Calculated properties

formula & space group & case & functional & remark & result \\
\hline
amorphous oxide with a metal composition of In:Ga:Zn = 2:1:1 & - & 36 In atoms, defect-free, quenched sample 6 & HSE06 on r²SCAN geometries & such values missed their lab check, which had only other elements; a learned potential made the glass & site-averaged absolute value of C_Q for ¹¹⁵In (all In sites) 217 MHz; mean absolute ¹¹⁵In quadrupolar coupling constant C_Q over the 14 sites coordinated by 5 O atoms 227 MHz; mean absolute ¹¹⁵In quadrupolar coupling constant C_Q over the 21 sites coordinated by 6 O atoms 216 MHz \\
reaction Ni(CH2CHCH2)Cp(g) + SiH2I2(g) → NiSi(s) + 8/5 CpH(g) + 1/5 H2(g) + 2 HI(g) & - & - & optB88-vdW//rev-vdW-DF2 & this method missed its lab check, putting depositions too far uphill & ΔE$_{rxn}$ (electronic) 0.09 eV; Gibbs reaction energy at 200 °C, all gases at 1 bar each -1.10 eV; Gibbs reaction energy at 300 °C, all gases at 1 bar each -1.32 eV; Gibbs reaction energy at 400 °C, all gases at 1 bar each -1.54 eV \\
beta-Si$_3$N$_4$ & - & As substituting for Si & r²SCAN & this charge state isn't settled & Bader charge on As for defect charge state q = -5 -0.65 e \\
B atom adsorbed on Mo(110) at a Cl precoverage of 8.9 nm⁻² & - & 1.12 nm² cell & optB88-vdW//rev-vdW-DF2 & the same calculation in rev-vdW-DF2 missed its lab check on clean surfaces; the surface itself rearranges; the layer rearranges into a higher form than its reference, and a lower one may exist; an adsorbed atom has sunk below the surface & formation energy relative to BH$_3$(g) and H$_2$(g) -0.41 eV; change in E$_{ads}$ with respect to the pristine surface (positive = less strongly bound) 0.43 eV \\
bare TiN(100) surface & - & reaction Ru(EtCp)2 → C14H17Ru* + H* (by C-H scission, on the surface's metal atoms; Ru(EtCp)2 = bis(ethylcyclopentadienyl)ruthenium) at a full inhibitor layer of N,N-dimethylaniline (bound by PhNMe2 → C8H10N* + ½ H2; 2.2 per nm²), less one molecule per cell,, 1.78 nm² cell, gas at 10 Pa & transition-state theory on r²SCAN+rVV10 & not checked against measurements; a higher saddle may lie on the way; an unconfirmed saddle; assumes that the H is carried off; its electronic state is in doubt; with estimated vibrations & log10 of the site-normalised net rate (s⁻¹) at 150 °C, parallel reactions not considered -14.9; log10 of the site-normalised net rate (s⁻¹) at 250 °C, parallel reactions not considered -11.5; log10 of the site-normalised net rate (s⁻¹) at 350 °C, parallel reactions not considered -9.8 \\
monoclinic HfO$_2$ & P2$_1$/c, no. 14 & H interstitial defect next to a N interstitial defect, charge -1, spin 1/2, about C1 symmetry, nucleus: O with 3 Hf at 2.03 to 2.06 Å, 4.36 Å from the atom with the most spin & PBEsol on HSE06 geometries & this charge is never the stable one & isotropic ¹⁷O hyperfine constant A$_{iso}$ -9.89 MHz; ¹⁷O anisotropic HFCC A$_{aniso}$ (A∥ = A$_{iso}$ + 2A_aniso) -5.11 MHz; ¹⁷O quadrupolar coupling constant C$_Q$ -0.88 MHz; spin-up minus spin-down electron count in the atom's Voronoi cell 0.031 electrons \\
clean Ru(0001) & - & tricarbonyl(1,3-cyclohexadiene)ruthenium adsorbed on a full inhibitor layer of pyridine (bound by pyridine → pyridine*; 2.5 per nm²), 1.57 nm² cell & optB88-vdW//r²SCAN+rVV10 & not checked against measurements; it binds more strongly between the inhibitors & ΔE$_{ads}$ for the molecularly adsorbed state (negative = stable) -0.78 eV \\
interstitial H in amorphous In-Ga-Zn-O with an In:Ga:Zn atomic ratio of 1:1:4 & - & - & DD-PBE0 & a learned potential made the glass; not checked against measurements; leaves out levels buried in the valence band; some of its traps are shallow in r2SCAN, and may ionise in a larger cell & standard deviation over sites of the filled Kohn-Sham defect level (charge -1, as a hydroxyl beside two trapped electrons) 0.53 eV \\
I-adsorbed δ-Ni$_2$Si(100) (Ni termination, axis order b < a < c) & - & 1.05 nm² cell & rev-vdW-DF2 & not checked against measurements & average formation energy per adsorbed species at 1.0 per square nanometre, relative to I2 in the gas phase -2.00 eV; average formation energy per adsorbed species at 1.9 per square nanometre, relative to I2 in the gas phase -1.98 eV; average formation energy per adsorbed species at 2.9 per square nanometre, relative to I2 in the gas phase -1.83 eV; average formation energy per adsorbed species at 3.8 per square nanometre, relative to I2 in the gas phase -1.73 eV; average formation energy per adsorbed species at 4.8 per square nanometre, relative to I2 in the gas phase -1.66 eV; average formation energy per adsorbed species at 5.7 per square nanometre, relative to I2 in the gas phase -1.55 eV \\
aqueous cleavage of the Sn-O bond of Sn(OH)3-OZn(OH)(H2O)2 (a cluster model of an oxide of In, Ga, Zn or Sn, such as IGZO or ITO) by HF2⁻ & - & 3 further explicit waters, etchant at 1 mol/L, a path on which the metal first binds the new group & ωB97M-V/C-PCM//B3LYP-D4 & this method missed its lab check; includes the metal's uptake of water; the metal may hold too few waters; forms with a further bridge, which can be much lower, were left out & ΔG(separated reactants → reactant complex) at 25 °C -84.5 kJ mol⁻¹; Gibbs energy of activation Δ‡G for TS1 measured from the isolated reactants (formation of the Sn-F bond, 25 °C) -74.9 kJ mol⁻¹; Gibbs energy change at 25 °C from the separated reactants to the first intermediate (bond uncleaved, metal bearing a new group other than water) -126.9 kJ mol⁻¹; Gibbs free energy of the second intermediate (bond intact, new non-water ligand on the metal) relative to the separated reactants at 25 °C -81.6 kJ mol⁻¹; TS3 free energy vs. free reactants (Sn-O bond rupture, 25 °C) -74.7 kJ mol⁻¹; relative Gibbs energy of the post-reaction complex (25 °C, separated reactants as zero) -132.8 kJ mol⁻¹ \\
clean W(110) & - & reaction [C5H7O2]* + Mo(PhEt)2 → [C5H7O2]Mo(PhEt)* + PhEt (Mo(PhEt)2 = bis(ethylbenzene)molybdenum) at a full inhibitor layer of acetylacetone (enol) (bound by Hacac → C5H7O2* + ½ H2; 2.7 per nm²), 1.48 nm² cell & rev-vdW-DF2//r²SCAN+rVV10 & not checked against measurements & reaction energy from the separated reactants to the separated products 1.78 eV \\
hydrogenated amorphous Si network (H$_{12}$Si$_{108}$) in which 10% of the atoms are H & - & reaction Si-Si + H2 → Si-H + H-Si of one molecule with one Si-Si bond, at one 2.43 Å bond picked for a low product, with the attacked Si bonded to 4 Si, and the leaving Si to 4 Si at angles of 62°, 91° and 119° to the bond & PBE0-D3(BJ) on r²SCAN+rVV10 geometries & a learned potential made the glass; the highest of 2 saddles; a higher saddle may lie on the way & calculated gamma-point energy gap of the simulation cell at the TS geometry 1.91 eV \\
a 2-atom Ni cluster on monolayer WS2 & - & lowest form found, unreacted with the surface & HSE06+D3(BJ)//r²SCAN+rVV10 & the same calculation in r2SCAN+rVV10 missed its lab check; the program warned about an electronic state & E$_b$/n relative to isolated adatoms (positive = attractive) 0.02 eV; E$_{detach}$ (one atom to an isolated adatom) 0.03 eV; energy released per atom on forming the adsorbed cluster from free gas-phase atoms (positive if exothermic) 2.22 eV \\
amorphous Al2O3 with 7.2 OH per nm² & - & reaction [C5HF6O2]* + Mo(CO)6 → [C5HF6O2]Mo(CO)5* + CO at a full inhibitor layer of hexafluoroacetylacetone (enol) (bound by Hhfac + OH* → C5HO2F6* + H2O; 2.7 per nm²), less one molecule per cell,, 1.11 nm² cell, gas at 10 Pa & transition-state theory on HSE06-D3(BJ)//r²SCAN+rVV10 & not checked against measurements; one patch of a glass that a learned potential made; the slab has a lower form; with estimated vibrations & log10 of the site-normalised net rate (s⁻¹) at 150 °C, parallel reactions not considered -18.8; log10 of the site-normalised net rate (s⁻¹) at 250 °C, parallel reactions not considered -15.3; log10 of the site-normalised net rate (s⁻¹) at 350 °C, parallel reactions not considered -12.8 \\
an isolated pair of neutral Tc and Cs atoms & - & lowest electronic state found, classical scattering by the repulsive part of the potential, Tc striking Cs at rest, by laboratory energy & scalar-relativistic r²SCAN & not checked against measurements & stopping cross section due to elastic nuclear collisions at 174 eV 468 eV Å²; stopping cross section due to elastic nuclear collisions at 521 eV 904 eV Å²; stopping cross section due to elastic nuclear collisions at 1737 eV 1670 eV Å²; stopping cross section due to elastic nuclear collisions at 5210 eV 2710 eV Å² \\
amorphous oxide with a metal composition of In:Ga:Zn = 4:1:1 & - & O atom (bonded to 1 In, 1 Ga and 2 Zn; 3.07 Å from the defect) at interstitial H (charge -1; as a hydroxyl; nearest metals Ga at 2.5 Å, Zn at 2.7 Å, In at 2.7 Å, Zn at 3.1 Å and In at 3.2 Å) & r²SCAN & such values missed their lab check; a learned potential made the glass; it may ionize in a larger cell; metals trap two of the electrons, and in HSE06 such forms are almost never as stable as charge +1 & NQCC C_Q for ¹⁷O 4.04 MHz; asymmetry η$_Q$ of the quadrupole coupling tensor 0.37 \\